{"compound": "a-In-Ga-O (cation ratio In:Ga = 1:5)", "system": "O atom (bonded to 1 In and 2 Ga at 1.88 to 2.10 Å), no defects, quench #3", "method": "LAK on r2SCAN geometries", "remark": "such values missed their lab check; a learned potential made the glass", "¹⁷O NMR quadrupolar coupling parameter C_Q [MHz]": 6.39}
{"compound": "a-Ga-Zn-O (cation ratio Ga:Zn = 1:5)", "system": "O atom (bonded to 1 Ga and 2 Zn; 1.74 Å from the defect) at interstitial H (charge -1; as a hydroxyl; nearest metals Zn at 2.3 Å, Zn at 2.3 Å, Zn at 2.4 Å, Zn at 2.6 Å and Zn at 2.9 Å)", "method": "DFT-r2SCAN", "remark": "such values missed their lab check; a learned potential made the glass; it may ionize in a larger cell; metals trap two of the electrons, and in HSE06 such forms are almost never as stable as charge +1; includes a lasting rearrangement of the glass", "¹⁷O NMR quadrupolar coupling parameter C_Q [MHz]": 4.20, "EFG asymmetry parameter η": 0.25}
{"compound": "amorphous In-Zn oxide (In:Zn = 5:1)", "system": "O atom (bonded to 4 In at 2.10 to 2.22 Å), defect-free, quenched sample 4", "method": "LAK on r2SCAN geometries", "remark": "such values missed their lab check; a learned potential made the glass; the sign means little, as η is near 1", "¹⁷O NMR quadrupolar coupling parameter C_Q [MHz]": 1.58}
{"compound": "amorphous In-Ga-Zn oxide (In:Ga:Zn = 1:4:1)", "system": "O atom (bonded to 2 In, 1 Ga and 1 Zn at 1.92 to 2.27 Å), defect-free, quenched sample 7", "method": "r2SCAN with semicore states", "remark": "such values missed their lab check; a learned potential made the glass", "¹⁷O NMR quadrupolar coupling parameter C_Q [MHz]": -3.60}
{"compound": "a-InGaZnO (In:Ga:Zn = 2:1:3)", "system": "O atom (bonded to 1 In, 2 Ga and 1 Zn; 3.78 Å from the defect) at interstitial H (charge -1; as a hydroxyl; nearest metals Zn at 2.5 Å, Zn at 2.6 Å, Zn at 2.6 Å, Ga at 2.7 Å and In at 2.7 Å)", "method": "LAK on r2SCAN geometries", "remark": "such values missed their lab check; a learned potential made the glass; it may ionize in a larger cell; metals trap two of the electrons, and in HSE06 such forms are almost never as stable as charge +1; the sign means little, as η is near 1", "¹⁷O NMR quadrupolar coupling parameter C_Q [MHz]": -1.52}
{"compound": "a-InGaZnO (In:Ga:Zn = 3:1:1)", "system": "O atom (bonded to 3 In; to 4 In without the defect; 3.30 Å from the defect) at an O vacancy holding one H (charge +1; as H on metal; the missing O was bonded to 2 In, 1 Ga and 1 Zn; nearest metals Ga at 1.7 Å, In at 2.2 Å, In at 2.3 Å, Zn at 2.7 Å and Ga at 3.2 Å)", "method": "HSE06 on r2SCAN geometries", "remark": "such values missed their lab check; a learned potential made the glass; includes a lasting rearrangement of the glass", "¹⁷O NMR quadrupolar coupling parameter C_Q [MHz]": 4.33}
{"compound": "InGaZnO4 (amorphous, low density, 4.75 g/cm³)", "system": "O atom (bonded to 2 In and 1 Zn; 2.22 Å from the defect) at interstitial H (charge -1; as a hydroxyl; nearest metals In at 2.5 Å, Zn at 2.7 Å, Zn at 2.7 Å, In at 3.6 Å and Ga at 3.6 Å)", "method": "LAK on r2SCAN geometries", "remark": "such values missed their lab check; a learned potential made the glass; metals trap two of the electrons, and in HSE06 such forms are almost never as stable as charge +1", "¹⁷O NMR quadrupolar coupling parameter C_Q [MHz]": 4.94}
{"compound": "a-InGaZnO (In:Ga:Zn = 1:3:2)", "system": "O atom (bonded to 1 In, 1 Ga and 2 Zn; 2.83 Å from the defect) at an O vacancy (charge 0; the missing O was bonded to 2 Ga and 1 Zn; nearest metals Ga at 1.5 Å, Ga at 1.5 Å, Zn at 2.0 Å, Ga at 2.9 Å and Zn at 3.5 Å)", "method": "LAK on r2SCAN geometries", "remark": "such values missed their lab check; a learned potential made the glass", "¹⁷O NMR quadrupolar coupling parameter C_Q [MHz]": 3.84}